We ran r2SCAN+rVV10 on CsAg₂Br₂F (P2₁/m) and found that its mean electron effective mass is 0.35 electron masses.